Simulation summary

1. wurtzite zinc(II) oxide, Rh substituting for Zn (Rh_Zn), neutral, 3 unpaired electrons: HSE06 hybrid DFT on-site force constant of Rh along the softest direction 8.7 eV/Å², intermediate principal value of the onsite force-constant tensor Φii of the rhodium atom 9.8 eV/Å², on-site force constant of Rh along the stiffest direction 9.8 eV/Å²
2. moly disilicide (space group I4/mmm), interstitial O diffusion, at the highest saddle for diffusion in three dimensions, O next to 2 Si: r2SCAN meta-GGA closest O-Si contact 1.63 angstrom, distance from O to the nearest ideal Si lattice site 1.31 angstrom, O jump distance 1.22 angstrom
3. LiNbO3-type lithium metatantalate, Cd substituting for Li (Cd_Li): HSE06 + a hydrogenic model with r2SCAN's band mass (remark: not converged with the cell's size; the host's gap is unsure; this method missed its lab check) charge-state transition level (1+/0) referenced to the VBM 5.41 eV, charge-state transition level (1+/0) under the CBM 0.02 eV
4. ruthenium monosilicide (space group Pm-3m), under a constant hydrostatic pressure of 4 GPa, in shear on (110) along [001], other stresses relaxed, stress and strain counted from the hydrostatic state: r2SCAN meta-GGA (remark: not checked against measurements; in r2SCAN an instability sets in before the peak) ideal shear strength (ISS) taken as the first peak in true stress 18.6 GPa, γ_eng at τ_peak 28 %
5. dissociation of adsorbed CH3CH(CH3)NC(CH2)NCH(CH3)CH3 into adsorbed CH3CH(CH3)NC(CH)NCH(CH3)CH3 and H on the Co/Si-terminated CoSi2(110) surface: rev-vdW-DF2 (remark: this method missed its lab check) Ea from the adsorbed reactant 0.69 eV
6. the transition state of the gas-phase ligand exchange Zr(N(CH3)2)4 + BH3 → ZrH(N(CH3)2)3 + BH2N(CH3)2, singlet path, step 2 of 2: ωB97X-D3(BJ) boron–nitrogen distance for the bond that the reaction forms 1.41 angstrom, Mayer bond order for the boron–nitrogen bond established in the course of the reaction 1.27
7. I-covered Ge(100) at 9.4 I atoms/nm², starting from the clean p(2×2) buckled-dimer surface, removal of one surface atom as GeI4(g), 1.28 nm² cell: HSE06//r2SCAN+rVV10 (remark: not checked against measurements; a rebuilt layer, which a real surface needn't reach; an upper bound) removal energy at the easiest site found, with any ligands taken from the surface 0.41 eV
8. H2O* → OH* + H* on EtCp-precovered Ir(111) (1.9 EtCp/nm²), 1.61 nm² cell: rev-vdW-DF2 TS O···H distance (bond cleavage) 1.41 angstrom, rigid-slab imaginary frequency at the first-order saddle point, given as a positive number 1084 cm⁻¹, q_ads(TS), net Bader charge -0.23 e, E_ZPE(TS) − E_ZPE(IS) -0.13 eV
9. Rh(CH2CHCH2)2(a) → Rh(CH2CHCH2)(a) + CH2CHCH2(a) on the rhodium (100) surface: harmonic transition-state theory on RPBE//rev-vdW-DF2 base-10 logarithm of the forward reaction rate constant in s⁻¹ at 200 °C 10.3, base-10 logarithm of the forward reaction rate constant in s⁻¹ at 300 °C 10.8, base-10 logarithm of the forward reaction rate constant in s⁻¹ at 400 °C 11.1, log10 of the reverse rate constant in s⁻¹ at 300 °C, per site at unit coverages 9.1
10. wet-etch step in which HF and H3O⁺ in water jointly break the Ti-O bond of the TiO2 cluster model Ti(OH)3-OTi(OH)3, 3 further explicit waters, etchant at 1 mol/L, its parts already together, an alternative to the lowest path found, a path on which the metal first binds the new group: r2SCAN-D4/SMD//B3LYP-D4 (remark: this method missed its lab check; the metal has fewer neighbors than in many solids, so may react far more easily than its film; the metal may hold too few waters; ωB97M-V's barriers on metals are below measured ones; forms with a further bridge, which can be much lower, were left out) Gibbs energy of activation at 25 °C taken as the largest increase from the reactants or any preceding minimum 62.1 kJ mol⁻¹
11. gas-phase dissociative ionization e⁻ + CoCp(CO)(NCMe) → Co(CO)(NCMe)⁺ + Cp + 2 e⁻, NCMe: acetonitrile: B2GP-PLYP-D3(BJ)//ωB97X-D3(BJ) (remark: not checked against measurements; a ground state's spin is unsure) thermochemical threshold Eth(0 K) 9.19 eV
12. tetragonal perovskite lead titanium oxide, Au in an interstitial position (Au_i): DD-RSH-CAM (remark: a lower state may be missing; spin-orbit coupling matters here, and is left out; less sure for a partly filled d or f shell; this method missed its lab check) charge-state transition level (3+/1+) referenced to the VBM 1.56 eV, charge-state transition level (3+/1+) under the CBM 2.30 eV
13. hafnium zirconate (space group Pc), vacancy–Sc complex (Vac_O–Sc_Hf), on the O site with 2 Hf + 1 Zr neighbours at a mean 2.11 Å, net spin 1 μB at charge 0 and 0 μB at charge -1, in a metastable form at charge -1: HSE06 + one-dimensional multiphonon theory (remark: depends on where the coupling is taken; such values missed their lab check badly, and real capture can be far faster) electron trapping cross-section at room temperature, direct multiphonon mechanism, trap charge 0 before capture 9.9e-15 cm², electron trapping cross-section at 150 K, direct multiphonon mechanism, trap charge 0 before capture 1.2e-14 cm², electron trapping cross-section at 450 K, direct multiphonon mechanism, trap charge 0 before capture 9.3e-15 cm², electron trapping coefficient at room temperature via direct multiphonon emission, trap charge state 0 prior to capture 8.6e-08 cm³/s, thermal activation energy of σn near 300 K, electron capture at q = 0 0.00 eV
14. the reaction Al(hfac)I* → Al(hfac)* + I* on Al/Cu-terminated θ-CuAl2(101), hfac: hexafluoroacetylacetonate: harmonic transition-state theory on RPBE//rev-vdW-DF2 base-10 logarithm of the forward reaction rate constant in s⁻¹ at 200 °C 9.9, base-10 logarithm of the forward reaction rate constant in s⁻¹ at 300 °C 10.4, base-10 logarithm of the forward reaction rate constant in s⁻¹ at 400 °C 10.8, log10 of the reverse rate constant in s⁻¹ at 300 °C, per site at unit coverages 10.3
15. V_N + 2H defect close to the Al2O3/GaN(0001) interface, 0.9 Å into the GaN from interface 2, the N face, (000-1), of GaN against Al2O3: TASK (remark: one site in one model; a metastable level in HSE06; the same calculation in HSE06 missed its lab check) E(+3/+2) − EV, with EV of GaN 2.13 eV, E(+2/+1) − EV, with EV of GaN 1.31 eV, E(0/-1) − EV, with EV of GaN 2.62 eV
16. monoclinic arsenic(III) selenide (space group P21/c), In substituting for As (In_As), on the 4e site with 3 Se neighbours at a mean 2.42 Å: DD-RSH-CAM (remark: a charge may not be stable; a lower state may be missing) charge-state transition level (1-/2-) under the CBM 0.17 eV
17. reaction Ru(C2H5)Cp(CO)2* + O* → Ru(CH3CH)Cp(CO)2* + OH* on Ru(10-15) precovered with 5.9 O per nm², 1.69 nm² cell: harmonic transition-state theory on optB88-vdW//rev-vdW-DF2 (remark: the same calculation in rev-vdW-DF2 missed its lab check on clean surfaces' barriers; the layer rearranges into a higher form than its reference, and a lower one may exist; the search may have missed a lower arrangement of the layer; may be too fast, as any rise to the separated fragments isn't counted) log10 of the forward rate constant in s⁻¹ at 200 °C, per site at unit coverages -0.5, log10 of the forward rate constant in s⁻¹ at 300 °C, per site at unit coverages 1.8, log10 of the forward rate constant in s⁻¹ at 400 °C, per site at unit coverages 3.5
18. SiH3CH3 adsorbed on Si-terminated PtSi(011) (axes b < a < c) precovered with 17.7 Pt per nm², 1.58 nm² cell: r2SCAN+rVV10//rev-vdW-DF2 (remark: the same calculation in rev-vdW-DF2 missed its lab check on clean surfaces; an adsorbed state may be short-lived; it may split as it lands) energy of adsorption (negative = exothermic) -0.50 eV, shift in adsorption energy vs. the clean surface (positive if weaker) -0.17 eV
19. cubic yttrium(III) oxide (space group Ia-3), Zn substituting for Y (Zn_Y), on the Y site with 6 O neighbours at a mean 2.28 Å, net spin 1 μB at charge -2 and 0 μB at charge -3: DD-r2SCAN (remark: it has rearranged away from the named sites; one charge is never the lowest (negative U)) charge-state transition level (2-/3-) referenced to the VBM 6.00 eV, charge-state transition level (2-/3-) under the CBM 0.82 eV
20. aminated m-HfO2(001) with 3.8 bridging NH2/nm² and 3.8 bridging OH/nm², O atom (bonded to N and Hf of the surface) of adsorbed atomic O, coverage 0.95 per nm²: HSE06 ΔSCF on r2SCAN+rVV10 geometries (remark: not checked against measurements; the surface is metastable, as it has a lower form; at best metastable, as a reacted form is lower; a bond of the surface opens) ΔBE(O 1s) vs. gas-phase H2O (reference O bonded to 2 H) -4.19 eV
21. otherwise hydrogen-terminated Si(111) surface, band of the Si-Si stretch of SiH2 bonded to Cl and Si (mixed with the motion of the slab's own bonds; one mode per cell) at the reacting site after the step SiH2Cl2(g) → SiH2Cl* + Cl* (at two neighbouring top atoms (bare Si and bare Si)), 1.2 nm² cell: rev-vdW-DF2 (remark: not checked against measurements; the product may have lower forms; less sure, as it couples to atoms that were held) infrared intensity I⊥ (per cell, field perpendicular to the surface plane) 0.4 km/mol
22. interfacial O-vacancy–NH complex at the Al2O3/Si(001) heterojunction, 0.2 Å into the amorphous Al2O3 from interface 1, the upper (001) face of Si against Al2O3: r2SCAN meta-GGA (remark: one site in one model; this method missed its lab check) bond length N-H (q = 0) 1.022 angstrom, ωe of the N-H stretch, charge state 0 3378 cm⁻¹, anharmonic N-H stretch wavenumber, charge state 0 3211 cm⁻¹, harmonic N-D bond-stretching wavenumber, charge state q = 0 2468 cm⁻¹, N-D local vibrational mode (LVM) frequency with anharmonic correction, charge state 0 2379 cm⁻¹
23. the reaction Ni(dmap)2* → Ni(dmap)* + dmap* on Al/Ni-terminated NiAl(110) precovered with 11.0 H per nm², 1.64 nm² cell, dmap: 1-dimethylamino-2-propoxide: RPBE//rev-vdW-DF2 (remark: the barrier may be far too high, as the path may not begin at the reactant's lowest pose; the saddle has no imaginary mode on a rigid slab; the surface itself rearranges; a lower path may have been missed; DFT didn't follow the whole path) Ea from the adsorbed reactant 0.71 eV
24. reaction Al(iPr-amd)(CH3)2* → Al(CH3)2* + iPr-amd* on Al/Cu-terminated η2-CuAl(001) (axes b < c < a), iPr-amd: N,N'-diisopropylacetamidinate: RPBE//rev-vdW-DF2 (remark: the top lies below the separated reactants or products) transition-state level on the energy profile, with the gas-phase reactant as zero 0.92 eV